A C atom (in C3H7Cl2Si; bonded to 3 H and C) of reacted Si(nPr)Cl3 (split into C3H7Cl2Si (on O) and Cl (on Si)) on dried a-SiO2 with strained, exposed Si atoms and 1.4 free OH groups per nm² (coverage 0.69 per nm²) was studied in r²SCAN ΔSCF on r²SCAN+rVV10 geometries (remark: not checked against measurements; one small patch, and a learned potential made the glass; the surface is metastable, as it has a lower form; other products may be lower), where its core-level C 1s binding-energy shift (relative to C bonded to 3 H and C in gaseous Si(nPr)Cl3) equals -0.34 eV, its initial-state part of the C 1s shift (relative to C bonded to 3 H and C in gaseous Si(nPr)Cl3) equals 0.12 eV and its final-state (screening) part of the C 1s shift (relative to C bonded to 3 H and C in gaseous Si(nPr)Cl3) equals -0.46 eV.

Within r²SCAN ΔSCF on r²SCAN+rVV10 geometries, a C atom (bonded to H and 2 C; one of 5 alike) of intact adsorbed aniline on hydroxylated monoclinic ZrO2(-111), with 4.5 bridging OH per nm² (coverage 0.75 per nm²) (remark: not checked against measurements; a bond of the surface opens) is found to have a core-level C 1s binding-energy shift (relative to C bonded to H and 2 C in gaseous aniline, 1.39 and 1.40 Å from its heavy neighbours) of -0.56 eV, an initial-state part of the C 1s shift (relative to C bonded to H and 2 C in gaseous aniline, 1.39 and 1.40 Å from its heavy neighbours) of 0.59 eV and a final-state (screening) part of the C 1s shift (relative to C bonded to H and 2 C in gaseous aniline, 1.39 and 1.40 Å from its heavy neighbours) of -1.15 eV.

Within r²SCAN ΔSCF on r²SCAN+rVV10 geometries, a C atom (bonded to 3 H and Hf) of intact adsorbed HfCp2Me2 on Ru(0001) surface with a 1/4 ML p(2×2) oxygen adlayer in hcp hollow sites (coverage 0.99 per nm²) (remark: not checked against measurements; at best metastable, as a reacted form is lower; the hole is probably overscreened in this small cell) is found to have a core-level C 1s binding-energy shift (relative to C bonded to 3 H and Hf in gaseous HfCp2Me2, after adding the adsorbate-free surface's work function) of 0.47 eV and a final-state (screening) part of the C 1s shift (relative to C bonded to 3 H and Hf in gaseous HfCp2Me2, after adding the adsorbate-free surface's work function) of -1.26 eV.

Within r²SCAN ΔSCF on r²SCAN+rVV10 geometries, a C atom (bonded to 3 H and C) of intact adsorbed EtCOOH on HfO2 (amorphous, 6.7 surface OH per nm²) (coverage 0.84 per nm²) (remark: not checked against measurements; one small patch, and a learned potential made the glass) is found to have a core-level C 1s binding-energy shift (relative to C bonded to 3 H and C in gaseous EtCOOH) of -0.76 eV, an initial-state part of the C 1s shift (relative to C bonded to 3 H and C in gaseous EtCOOH) of 0.49 eV and a final-state (screening) part of the C 1s shift (relative to C bonded to 3 H and C in gaseous EtCOOH) of -1.25 eV.

Within HSE06 ΔSCF on r²SCAN+rVV10 geometries, a C atom (bonded to 3 H and Al) of intact adsorbed AlHMe2 on adsorbate-free Si(100) with buckled Si-Si dimers in a p(2×2) arrangement (coverage 0.85 per nm²) (remark: not checked against measurements; at best metastable, as a reacted form is lower) is found to have a core-level C 1s binding-energy shift (relative to C bonded to 3 H and Al in gaseous AlHMe2) of -0.53 eV.

Within r²SCAN ΔSCF on r²SCAN+rVV10 geometries, a C atom (bonded to 3 H and C; 2.5 Å above the adsorbate-free surface's top heavy atom; one of 2 alike) of intact adsorbed AlEt3 on Mo(110) with half a monolayer of O adsorbed at three-fold hollows in a (2×1) pattern (coverage 0.89 per nm²) (remark: not checked against measurements; at best metastable, as a reacted form is lower) is found to have a core-level C 1s binding-energy shift (relative to C bonded to 3 H and C in gaseous AlEt3, after adding the adsorbate-free surface's work function) of -1.03 eV, an initial-state part of the C 1s shift (relative to C bonded to 3 H and C in gaseous AlEt3, after adding the adsorbate-free surface's work function) of 0.92 eV and a final-state (screening) part of the C 1s shift (relative to C bonded to 3 H and C in gaseous AlEt3, after adding the adsorbate-free surface's work function) of -1.95 eV.

A C atom (bonded to H, 2 C and Ru; C-C 1.44 to 1.46 Å, C-Ru 2.12 Å; one of 2 alike) of intact adsorbed Ru(EtCp)2 on bare RuAl(110) (coverage 1.00 per nm²) was studied in RPBE ΔSCF on r²SCAN+rVV10 geometries (remark: not checked against measurements; partly dissociated, with a bond stretched by over 18%; at best metastable, as a reacted form is lower), where its C 1s binding energy shift relative to C bonded to H, 2 C and Ru in gas-phase Ru(EtCp)2 (1.43, 1.43 and 2.18 Å from its heavy neighbors), with the adsorbate-free surface's work function added equals -0.96 eV.

A C atom (bonded to H, 2 C and Ru, and to Si of the surface) of intact adsorbed RuCp2 on bare β-Si3N4(0001) (coverage 0.67 per nm²) was studied in r²SCAN ΔSCF on r²SCAN+rVV10 geometries (remark: not checked against measurements; the surface is metastable, as it has a lower form; partly dissociated, with a bond stretched by over 18%), where its core-level C 1s binding-energy shift (relative to C bonded to H, 2 C and Ru in gaseous RuCp2) equals 0.79 eV, its initial-state part of the C 1s shift (relative to C bonded to H, 2 C and Ru in gaseous RuCp2) equals 2.19 eV and its final-state (screening) part of the C 1s shift (relative to C bonded to H, 2 C and Ru in gaseous RuCp2) equals -1.40 eV.

Within RPBE ΔSCF on r²SCAN+rVV10 geometries, a C atom (in C2H5; bonded to 2 H and C, and to Si of the surface) of reacted GaEt3 (split into C4H10Ga (on Co and Si) and C2H5 (on Si)) on adsorbate-free (111) surface of CoSi2 with Si/Co/Si as its top three atomic layers (coverage 0.91 per nm²) (remark: not checked against measurements; other products may be lower) is found to have a core-level C 1s binding-energy shift (relative to C bonded to 2 H, C and Ga in gaseous GaEt3, after adding the adsorbate-free surface's work function) of -1.02 eV.

Within r²SCAN ΔSCF on r²SCAN+rVV10 geometries, a C atom (in a molecule with no bond to the surface; bonded to H and 3 F) of intact adsorbed CHF3 on bare amorphous InGaZnO4 substrate (coverage 0.86 per nm²) (remark: not checked against measurements; one small patch, and a learned potential made the glass; less sure, as electrons probably drifted into a level that the hole pulls down) is found to have a C 1s XPS chemical shift with respect to C bound to H and 3 F in gas-phase CHF3 of -0.74 eV and a final-state (screening) part of the C 1s shift (relative to C bonded to H and 3 F in gaseous CHF3) of -1.54 eV.

Within r²SCAN ΔSCF, a defect pair of a substitutional Al impurity and a H interstitial defect in C [Fd-3m] (charge 0, atom: C with 3 C at 1.49 to 1.52 Å and 1 Al at 1.72 Å, 1.7 Å from the defect) (remark: such values missed their lab check) is found to have a ΔBE(C 1s) vs. defect-free bulk of -2.03 eV, a C 1s BE shift due to initial-state effects, relative to the perfect lattice of -2.13 eV and a screening contribution to the C 1s binding-energy shift with respect to the pristine crystal of 0.10 eV.

Within r²SCAN ΔSCF on r²SCAN+rVV10 geometries, a C atom (bonded to 3 H and C) of intact adsorbed BuSH on bare C54-TiSi2(001) (coverage 0.64 per nm²) (remark: not checked against measurements; the thin slab distorts; the surface is metastable, as it has a lower form) is found to have a core-level C 1s binding-energy shift (relative to C bonded to 3 H and C in gaseous BuSH, after adding the adsorbate-free surface's work function) of -1.41 eV, an initial-state part of the C 1s shift (relative to C bonded to 3 H and C in gaseous BuSH, after adding the adsorbate-free surface's work function) of 0.97 eV and a final-state (screening) part of the C 1s shift (relative to C bonded to 3 H and C in gaseous BuSH, after adding the adsorbate-free surface's work function) of -2.38 eV.